Formula	Symmetry	Theory	Computed band gap [eV]
Ce3NpZr2N6	C2/m, no. 12	DFT (r2SCAN)	0.00